Computed values

[LDA (VWN)] Sr2RuAlO6 (Fm-3m) (remark: not the ground state): density of electronic states g(E) within roughly 0.2 eV on either side of the Fermi level = 0.499 states/eV per atom, near-EF spin polarization = -2.75 %, maximum local spin moment = 0.887 μB
[DFT (LDA)] B11 TiAu (P4/nmm): density of electronic states g(E) within roughly 0.2 eV on either side of the Fermi level = 0.513 states/eV per atom, average band velocity magnitude at EF = 4.308 10⁵ m/s
[HISS] Ti6PdPt (Pm-3): density of electronic states g(E) within roughly 0.2 eV on either side of the Fermi level = 0.718 states/eV per atom
[OFR2] CoNiZn2 (P4/mmm): density of electronic states g(E) within roughly 0.2 eV on either side of the Fermi level = 0.590 states/eV per atom, average band velocity magnitude at EF = 3.162 10⁵ m/s
[vdW-DF] Mg2ScZn6 (P6/mmm), keeping the Mg2TiZn6 lattice: density of electronic states g(E) within roughly 0.2 eV on either side of the Fermi level = 0.461 states/eV per atom
[rSCAN] HfZr3C4 (Pm-3m), keeping the HfNb3C4 lattice: density of electronic states g(E) within roughly 0.2 eV on either side of the Fermi level = 0.117 states/eV per atom
[DFT-PBEsol] MoRuIrO6 (P3m1), +0.5% equibiaxial strain in (0001): density of electronic states g(E) within roughly 0.2 eV on either side of the Fermi level = 0.280 states/eV per atom, near-EF spin polarization = -3.59 %, maximum local spin moment = 1.242 μB, total energy per atom referenced to zero strain = 0.769 meV per atom, average in-plane normal stress (+ tensile, − compressive) = 2.633 GPa
[DFT-HSE06] IrRh2Ga3 (P4/mmm): density of electronic states g(E) within roughly 0.2 eV on either side of the Fermi level = 0.242 states/eV per atom
[WC] AlPdGa (P-6m2): density of electronic states g(E) within roughly 0.2 eV on either side of the Fermi level = 0.359 states/eV per atom, average band velocity magnitude at EF = 6.912 10⁵ m/s
[DFT-r2SCAN] MgCaAuAg (F-43m): density of electronic states g(E) within roughly 0.2 eV on either side of the Fermi level = 0.434 states/eV per atom, average band velocity magnitude at EF = 8.652 10⁵ m/s, intraband plasma frequency ωp (isotropic average) = 6.584 eV, bulk resistivity × MFP, directional mean = 10.72 10⁻¹⁶ Ω m²
[DFT (LDA)] Li2TlAsTe4 (I-42m) (remark: doubtful: it relaxed to a cell whose proportions differ from the given one's by over 8%): density of electronic states g(E) within roughly 0.2 eV on either side of the Fermi level = 0.171 states/eV per atom, C11 = 49.28 GPa, C12 = 30.66 GPa, C13 = 19.23 GPa, C33 = 34.17 GPa, C44 = -1.96 GPa
[TPSS] Mo2ZrCN2 (P3m1): density of electronic states g(E) within roughly 0.2 eV on either side of the Fermi level = 0.503 states/eV per atom
[DFT-PBEsol] ZrV2Al2 (P4/mbm): density of electronic states g(E) within roughly 0.2 eV on either side of the Fermi level = 0.902 states/eV per atom, polycrystalline shear modulus in the Voigt-Reuss-Hill approximation = 66.56 GPa, VRH-averaged elastic modulus E = 172.1 GPa, C11 = 200.1 GPa, C12 = 114.8 GPa, C13 = 110.6 GPa
[DFT-PBEsol] Cu2Sn3 (P-3m1): density of electronic states g(E) within roughly 0.2 eV on either side of the Fermi level = 0.397 states/eV per atom
[r²SCAN+SOC] Ba2AlAu (Amm2): density of electronic states g(E) within roughly 0.2 eV on either side of the Fermi level = 0.672 states/eV per atom, average band velocity magnitude at EF = 3.077 10⁵ m/s
[rev-vdW-DF2] Mg2ScPd (F-43m): density of electronic states g(E) within roughly 0.2 eV on either side of the Fermi level = 0.784 states/eV per atom, average band velocity magnitude at EF = 4.007 10⁵ m/s